DFT results

With HSE06 with spin–orbit coupling, we obtain for mobile holes (h⁺) in KYO2 (R-3m, no. 166) a peak relaxation-time-normalized power factor at 300 K of 33 ×10¹⁰ W/(m K² s), a peak relaxation-time-normalized power factor at 600 K of 50 ×10¹⁰ W/(m K² s) and a peak relaxation-time-normalized power factor at 900 K of 57 ×10¹⁰ W/(m K² s).